Computed values

DD-PBE0 on HSE06 geometries gives Al on Hf's site next to W on Hf's site in HfZrO4 (Pc) (polar orthorhombic phase, Hf and Zr in alternate (001) planes, charge -1, spin 1, about C1 symmetry, nucleus: Zr with 7 O at 2.09 to 2.29 Å, 3.38 Å from the atom with the most spin) (remark: not checked against measurements) a ⁹¹Zr nuclear quadrupole coupling constant (NQCC) of 30.8 MHz.
hybrid DFT (HSE06) gives an oxygen self-interstitial paired with a hafnium-on-zirconium substitution in baddeleyite (zirconia) (charge +1, spin 1/2, about C1 symmetry, nucleus: Zr with 7 O at 2.07 to 2.27 Å, 3.23 Å from the atom with the most spin) (remark: this charge is never the stable one) a ⁹¹Zr nuclear quadrupole coupling constant (NQCC) of -14.7 MHz, an EFG asymmetry (Vxx − Vyy)/Vzz of 0.56, an integrated spin magnetization in the atom's Voronoi volume of -0.003 electrons, a l = 0 projected spin population in the atom's PAW sphere of -0.001 electrons and a d contribution to the site's PAW-sphere spin magnetisation of -0.002 electrons.